## CrSc$_{16}$Mg$_7$O$_{32}$ (210) [P-43m, no. 215]
DFT-r2SCAN results
surface energy per unit area: 1.71 J/m2

## GaY [R-3m, no. 166]
r²SCAN+rVV10 results
modulus of rigidity: 34 GPa
Young's modulus: 83.3 GPa

## Bi2GeTe4 [R-3m]
DFT-r2SCAN results
energy of the lowest opposite-spin conduction state above the conduction band minimum: 0.00 eV
vertical energy gap from the conduction band edge to the next band up: 0.09 eV
smallest energy separation to the next band among states near the valence band maximum: 0.77 eV
minimum eigenvalue of the hole effective-mass tensor: 0.08 mₑ
highest hole effective mass in any crystal direction: 1.22 mₑ
absolute VBM offset between spin channels: 0.00 eV

## B-Nb$_2$O$_5$ (100)
DFT-r2SCAN results
surface energy per unit area: 0.94 J/m2

## Ca$_5$Si$_2$N$_6$ [C2/m, no. 12]
DFT-r2SCAN results
hole polaron level above the VBM: 0.82 eV
hole self-trapping energy: 0.267 eV

## ScTi3N4 [Cmmm], dilute Zr solute
DFT-r2SCAN results
zirconium heat of solution: -2.65 eV
solution enthalpy ΔH$_{sol}$ of Zr at the solid solubility limit: 0.58 eV
lattice volume change per dissolved zirconium atom: 5.7 Å3

## Sn$_2$MgO$_5$ [Cmcm, no. 63], put: donor, on: cation, density: saturated, kelvin: 300, level: hse06
py-sc-fermi, on HSE06's dopant levels and band edges results
log₁₀(n$_e$/cm⁻³) at 300 K: 17.8
log₁₀ N$_D$ (dissolved donors, cm⁻³): 19.0
distance of the Fermi level below the conduction band edge (E$_c$ − E$_F$) at 300 K: 0.05 eV

## Ga$_4$Rb$_2$O$_7$ [P-31m, no. 162]
DFT-r2SCAN results
bulk modulus B$_0$: 143 GPa

## Sc5Pb3 [P63/mcm], (10-10) surface
DFT-r2SCAN results
surface energy per unit area: 1.14 J/m2

## Ni6CuAl [P4/mmm]
DFT-r2SCAN results
largest local moment: 0.63 μ_B
magnetization: 0.39 T
Fermi-level spin polarization magnitude: 50 %
FM stabilisation energy against the most favourable competing order: 38 meV per magnetic atom

## GaScN$_2$ [Pna2$_1$, no. 33]
DFT-HSE06 results
computed band-gap energy: 4.56 eV

## TcIn$_{31}$Te$_{16}$S$_{32}$ [P1, no. 1]
r²SCAN+rVV10 results
modulus of rigidity: 13 GPa
Young's modulus: 32 GPa

## Cu$_2$RbI$_3$ [Cmcm, no. 63]
DFT-HSE06 results
computed minimum vertical gap between the valence and conduction bands: 3.58 eV
computed fundamental gap including spin–orbit effects: 3.37 eV

## CuGeON [Pmc21]
r²SCANh results
volume: 13.1 A^3/atom

## Zn$_2$HgTe$_3$ [Cmc2$_1$, no. 36]
r²SCAN+rVV10 results
volume: 30.2 A^3/atom

## Pb$_2$Cd$_7$ [R-3m, no. 166]
DFT-r2SCAN results
formation energy per atom: 0.04 eV atom⁻¹

## AlY$_3$O$_6$ [Cmc2$_1$, no. 36]
DFT-HSE06 results
computed minimum vertical gap between the valence and conduction bands: 6.24 eV
computed fundamental gap including spin–orbit effects: 6.10 eV
volumetric mass density: 4.98 g cm⁻³
energy relative to the most stable decomposition products: 18 meV per atom

## SnMgAg$_2$Te$_4$ [I-42m, no. 121]
the study of doping limits (r²SCAN, against HSE06's band edges) results
p-type Fermi-level pinning energy above the valence-band maximum: 0.08 eV
depth of the n-type pinning level below the bottom of the conduction band: 0.29 eV
lower of the two doping limits, each measured into the gap from its band edge: 0.08 eV

## GaY$_2$P [Cmcm, no. 63]
DFT-r2SCAN results
modulus of rigidity: 51 GPa
Young's modulus: 125 GPa

## CuGeO$_3$ [P2$_1$/c, no. 14]
DFT-r2SCAN results
bulk modulus B$_0$: 181 GPa
lab value: CuGeO3 (orthorhombic, Pmma): bulk modulus 39.5 GPa (hydrostatic pressure medium, high-pressure X-ray diffraction)

## Ra3Zn2Ga [C2/c]
DFT-r2SCAN results
formation energy per atom: -0.19 eV atom⁻¹

## ZnBaAs$_2$O$_7$ [P2$_1$/c, no. 14]
DFT-r2SCAN results
volumetric mass density: 4.78 g cm⁻³
energy relative to the most stable decomposition products: -5 meV per atom
E$_{coh}$ per atom: 4.55 eV atom⁻¹

## Ni$_7$Mo$_6$ (0001) [R-3m, no. 166]
DFT-r2SCAN results
surface energy per unit area: 2.65 J/m2

## Mg2SnGeN4 [Pc]
r²SCAN+rVV10 results
computed minimum vertical gap between the valence and conduction bands: 2.30 eV

## ScBr [R-3m, no. 166]
r²SCAN+rVV10 results
remark: the magnetic order is undecided
net magnetization: 0.42 μB/atom

## SnMgAg$_2$Se$_4$ [I-42m, no. 121]
DD-r²SCANH with spin-orbit coupling results
difference between the lowest direct and fundamental band gaps (E$_{dir}$ − E$_g$) in DD-r2SCANH: 0.00 eV

## Ti$_2$BiNaO$_6$ [R3, no. 146]
G0W0@r²SCAN (with r²SCAN's spin-orbit coupling added) results
computed lowest direct G₀W₀ quasiparticle gap including SOC: 4.09 eV
computed direct QP gap minus fundamental QP gap (G_0W_0, SOC included): 0.07 eV

## Zn$_3$HgSe$_4$ [P-43m, no. 215]
DFT-r2SCAN results
volumetric mass density: 6.10 g cm⁻³
energy relative to the most stable decomposition products: 17 meV per atom
E$_{coh}$ per atom: 2.56 eV atom⁻¹

## rutile SnO$_2$ [P4$_2$/mnm, no. 136]
an optimally tuned hybrid (PBE-based, with a spin-orbit correction) results
computed energy difference ΔE$_g$ between the smallest direct and fundamental band gaps using the optimally tuned (OT) hybrid: 0.00 eV

## Fe$_3$Zr [P6$_3$/mmc, no. 194]
DFT-r2SCAN results
formation energy per atom: -0.13 eV atom⁻¹

## Al2SeS2 [Cc]
DFT-r2SCAN results
net magnetization: 0.00 μB/atom

## Sc2CdGe2 [P4/mbm], (221) surface
DFT-r2SCAN results
surface energy per unit area: 1.18 J/m2